{"compound": "monoclinic ordered InTe0.5Se0.5", "space_group": "P2/m, no. 10", "method": "sX-LDA", "remark": "doubtful: it includes the strain energy of another functional's geometry", "excess enthalpy over a mechanical mixture of R-3m InTe and R-3m InSe [meV atom⁻¹]": 9.331}